Computed values

## Mg2Zn3O5 in R-3m, Y substituting for Mg, 1 in 8
DFT-r2SCAN results
lattice parameter along the a axis: 3.057 angstrom
lattice parameter c: 37.06 angstrom
average distance from the dopant site to its 6 nearest neighbors: 2.212 angstrom
lattice volume change on a per-atom basis: 4.719 %